1. KAlSiO₄ [I4̄]: MACE-MPA-0 (machine-learned potential) Hill shear modulus 17.83 GPa, Hill Young's modulus EH 48.21 GPa, single-crystal elastic constant C11 118.3 GPa, single-crystal elastic constant C12 7.57 GPa, single-crystal elastic constant C13 37.05 GPa, single-crystal elastic constant C33 89.17 GPa
2. SnSi₄Ge₅ [Imm2]: vdW-DF3-opt1 calculated bandgap energy 0.25 eV
3. Zn2GeSiN4 [I-42m], -3% uniaxial strain along [001]: DFT-r2SCAN E_strain 6.304 meV atom⁻¹, axial stress under uniaxial loading (tensile positive) -5.983 GPa
4. Zn3SiGe2P6 [C2]: vdW-DF3-opt2 E_mix (ref. ZnGeP₂ and ZnSiP₂, both P4̄m2) 0.025 meV atom⁻¹
5. AlBAs₂ [P4̄m2], -1% biaxial strain in the (001) plane: WC calculated direct band gap 0.651 eV
6. Li₂BaCaAs₂ [P3̄m1]: DFT-PBEsol E_f -1.02 eV per atom
7. LaPdTe [P6̄m2]: PET-OMat-S (machine-learned potential) E_f -1.18 eV per atom
8. Si (silicon) [Ia3̄], -0.8% biaxial strain in the (001) plane: B1WC E_strain 1.714 meV atom⁻¹, ⟨σ∥⟩ (tension positive) -1.812 GPa
9. wurtzite gallium nitride [P6₃mc], +3% biaxial strain in the (10-10) plane: DFT-PBEsol static dielectric constant 11.3; vs observed: unstrained GaN (P63mc): static permittivity 9 (300 K)
10. Al₅N₂P₃ [R3m], -1.6% uniaxial strain along [11-20]: DFT-r2SCAN (remark: doubtful: the gap is so narrow that the bands may be crossed or inverted) calculated bandgap energy 0.11 eV
11. ThOHI [R-3m]: rVV10 cell volume per atom 20.2 Å^3/atom
12. La₂Rh₃Ge [R3̄m]: DFT-PBEsol cell volume per atom 18.4 Å^3/atom